Calculated properties

The reaction [C6H13S]* + Ru(tmm)(CO)3 → [C6H13S]Ru(tmm)(CO)2* + CO (Ru(tmm)(CO)3 = tricarbonyl(trimethylenemethane)ruthenium) at a full inhibitor layer of hexanethiol (bound by HexSH → C6H13S* + ½ H2; 5.6 per nm²), less one molecule per cell, on clean TiN (100) facet (simulation cell cross-section 1.78 nm²) was studied in r2SCAN+rVV10 (remark: an unconfirmed saddle; other bonds change too), where its Ru–S distance of the forming or breaking bond in the activated complex equals 3.00 Å and its Ru–C distance of the forming or breaking bond in the activated complex equals 2.60 Å.